Task: estimate the optB88-vdW//rev-vdW-DF2 result for the elementary step CCHCHCC* + * → CCHCHC* + C* on Ru(0001) (remark: not checked against measurements).
Answer: reaction energy E_rxn, non-interacting separate adsorbates -0.57 eV

Task: estimate the optB88-vdW//rev-vdW-DF2 result for the reaction CCHCHCHCCHO* → CCCHCHCCHO* + H* on Mo(111) (remark: not checked against measurements).
Answer: reaction energy E_rxn, non-interacting separate adsorbates -0.62 eV